Crystal & Space group & Theory & Enthalpy of formation [eV atom⁻¹] \\
\hline
MnCa$_2$O$_3$ & Immm & DFT-HSE06 & -2.51 \\